crystal, symmetry, method, V/N [Å³ per atom]
Nb3Na2B10, #166, GGA-PBE, 10.4
LiSrCrN3, P21, r²SCAN, 13.2
EuGeO4H2, I-42d, r²SCAN, 11.2
V2KO4, #59, r²SCAN, 13.4